Calculated properties

## triclinic Cd(H2PO3)2·H2O in P-1
r2SCAN+rVV10 results
incompressibility: 37 GPa

## orthorhombic Mo3Pd5 in Pmm2
r²SCAN results
incompressibility: 204 GPa

## orthorhombic Cu2Au in Cmcm
r²SCAN results
incompressibility: 159 GPa

## WSi in P4/nmm
r²SCAN results
incompressibility: 257 GPa